Relaxed structures from a DFT study of Cl on O's site next to Ta on Zr's site in ZrO2 (P21/c); on the O site with 3 Zr at a mean 2.09 Å

They can include metastable forms, forms that only their symmetry keeps from distorting, and reference structures, such as a clean host or a free molecule. Many lattices were held, and may come from another functional. Learned potentials proposed many of the starting structures, and made any amorphous part.

A supercell with the defect (1 Cl, 95 O, 1 Ta and 47 Zr atoms, charge -1, net moment 1 μB), relaxed in HSE06:
144
Lattice="-4.2917 -10.4497 -5.2508 4.2917 -10.4497 5.2508 -11.1685 5.2249 5.2802" pbc="T T T"
Zr -3.407 -10.237 -3.723
O -4.963 -9.084 -2.71
O -4.591 -11.824 -2.506
O -4.502 -6.561 -2.489
O -7.869 -9.554 -1.859
O -2.611 -14.81 -1.804
O -2.648 -9.576 -1.827
O -2.659 -4.412 -1.802
Zr -6.063 -5.428 -1.512
Zr -6.055 -10.598 -1.444
Zr -3.811 -13.293 -1.103
Zr -9.008 -8.032 -1.078
Zr -3.814 -8.04 -1.097
O -7.248 -12.131 -0.86
O -2.061 -17.427 -0.834
O -2.108 -12.171 -0.803
O -12.392 -6.972 -0.774
O -2.082 -6.984 -0.809
O -7.25 -6.936 -0.79
O -0.222 -19.657 -0.118
O -5.39 -14.375 -0.138
O -0.234 -14.406 -0.102
O -5.398 -9.167 -0.1
O -0.227 -9.195 -0.129
O -10.537 -3.952 -0.111
O -5.352 -3.952 -0.103
O -0.188 -4.022 -0.143
O -10.543 -9.188 -0.004
O -4.932 -11.688 0.131
O -4.918 -6.494 0.139
O -10.089 -6.489 0.155
O -3.072 -13.919 0.798
O -8.189 -8.732 0.806
O -3.06 -8.726 0.8
O -13.367 -3.523 0.826
O -8.201 -3.509 0.806
O -3.021 -3.469 0.818
Zr -1.181 -2.621 0.999
Zr -1.398 -18.059 1.1
Zr -6.487 -12.834 1.1
Zr -1.344 -12.84 1.103
Zr -11.648 -7.63 1.141
Zr -6.501 -7.598 1.12
Zr -1.329 -7.634 1.109
Zr -11.646 -2.41 1.109
Zr -6.474 -2.336 1.1
Cl -2.449 -0.55 1.331
Zr 0.892 -15.464 1.535
Zr -4.253 -15.448 1.531
Zr 0.915 -10.243 1.526
Zr 0.969 -5.076 1.537
Zr -9.395 -4.99 1.538
Zr -4.245 -4.994 1.542
Zr -9.402 -10.223 1.552
Zr -4.24 -10.218 1.563
Ta -4.592 0.477 1.611
O -2.488 -16.473 1.815
O -7.671 -11.33 1.825
O -2.53 -11.342 1.841
O -2.519 -6.11 1.82
O -12.863 -6.123 1.858
O -7.688 -6.112 1.851
O -7.725 -0.923 1.886
O -5.813 -14.299 2.503
O -0.654 -14.309 2.517
O -5.813 -9.089 2.521
O -0.644 -9.125 2.488
O -10.974 -3.904 2.516
O -5.808 -3.861 2.516
O -0.607 -3.943 2.489
O -10.971 -9.11 2.569
O -0.184 -11.797 2.737
O -0.193 -6.595 2.745
O -5.333 -1.315 2.727
O -6.168 1.428 2.739
O -5.311 -16.942 2.78
O -10.488 -11.804 2.772
O -5.357 -11.778 2.761
O -10.523 -6.58 2.774
O -5.353 -6.547 2.76
O -10.536 -1.384 2.762
O -8.631 -14.777 3.439
O -3.475 -14.756 3.432
O -8.64 -9.56 3.448
O -3.486 -9.551 3.427
O -8.643 -4.345 3.449
O -3.475 -4.318 3.418
O 1.661 -9.626 3.469
O -8.726 0.803 3.493
Zr -6.92 -15.905 3.729
Zr -6.924 -10.671 3.744
Zr -1.757 -10.674 3.737
Zr -1.775 -5.47 3.742
Zr -12.081 -5.446 3.743
Zr -6.918 -5.444 3.747
Zr -12.082 -0.26 3.717
Zr -12.044 -10.676 3.773
Zr -6.911 -0.23 3.755
Zr 0.491 -13.27 4.14
Zr -4.684 -2.813 4.139
Zr -9.788 2.378 4.145
Zr -9.841 -13.297 4.18
Zr -4.678 -13.277 4.168
Zr -9.831 -8.057 4.189
Zr -4.666 -8.056 4.185
Zr 0.495 -8.07 4.169
Zr -9.824 -2.841 4.186
O 2.328 -12.374 4.278
O -8.12 -12.18 4.469
O -3.004 -12.136 4.477
O -8.113 -6.954 4.467
O -2.982 -6.921 4.463
O -8.133 -1.751 4.515
O -6.26 -9.18 5.14
O -1.183 -9.116 5.056
O -6.237 -3.954 5.142
O -0.671 -11.689 5.344
O -10.936 -11.718 5.403
O -5.802 -11.718 5.391
O -10.946 -6.498 5.397
O -5.787 -6.492 5.386
O -0.621 -6.446 5.356
O -10.937 -1.297 5.404
O -5.773 -1.277 5.39
O -10.895 3.911 5.388
O -3.906 -3.48 6.034
O -3.928 -8.754 6.062
O -9.081 -8.721 6.092
O 1.124 -8.523 6.096
O -9.077 -3.502 6.104
O -9.087 1.724 6.1
Zr -2.133 -7.664 6.376
Zr -7.348 -7.622 6.372
Zr -7.333 -2.419 6.37
Zr -5.109 -10.235 6.801
Zr -5.071 -5.012 6.792
O -8.555 -11.354 7.088
O -8.512 -6.085 7.069
O -3.371 -6.089 7.105
O -8.503 -0.898 7.116
O -6.699 -9.118 7.764
O -6.666 -3.902 7.782
O -6.187 -6.583 8.003
Zr -7.774 -5.484 8.998
